PBEsol + spin-orbit coupling gives Heusler Ni2ScSn an intrinsic resistivity at 300 K of 41 uOhm cm.